First-principles data

Mg5HfAu6(100) slab (C2/m), 20.9 Å film; r2SCAN+SOC (remark: doubtful: it includes the strain energy of another functional's geometry); specific surface energy 0.91 J/m2
Ti3Cu2Al4(001) slab (C2/m), 20.3 Å film; DFT-HSE06 (remark: doubtful: it includes the strain energy of another functional's geometry); specific surface energy 1.79 J/m2
Sc2Si3(100) slab (Fdd2), 9.0 Å film; DFT-r2SCAN; specific surface energy 1.16 J/m2
Cd4ZnSeTe4 (Cm), (010) surface, 8.9 Å film; DFT-PBEsol; specific surface energy 0.27 J/m2
Tl2ZnF4 (I4/mmm), (001) surface, 6.9 Å film; PET-MAD-S 1.6 (machine-learned potential); specific surface energy 0.14 J/m2
Ti5NbAl6(001) slab (Immm), 17.8 Å film; DFT-PBEsol; specific surface energy 1.79 J/m2
Zr3NbN3(110) slab (Cmcm), 12.6 Å film; DFT-HSE06 (remark: doubtful: it includes the strain energy of another functional's geometry); specific surface energy 3.08 J/m2
CdSn4Te5(100) slab (I4/m), 4.9 Å film; PET-OMAD-S (machine-learned potential); specific surface energy 0.32 J/m2
SrScP(100) slab (P4/nmm), 22.9 Å film; HSE03 (remark: doubtful: it includes the strain energy of another functional's geometry); specific surface energy 0.78 J/m2
MgLaPd2Ge2(10-10) slab (P-3m1), 15.0 Å film; optB86b-vdW (remark: doubtful: it includes the strain energy of another functional's geometry); specific surface energy 1.57 J/m2
CeRuSn(001) slab (C2/m), 19.2 Å film; DFT (LDA) (remark: doubtful: it includes the strain energy of another functional's geometry); specific surface energy 1.47 J/m2
MgGa2Al2(100) slab (I4/mmm), 10.3 Å film; PBEsol+D3(BJ) (remark: doubtful: it includes the strain energy of another functional's geometry); specific surface energy 1.23 J/m2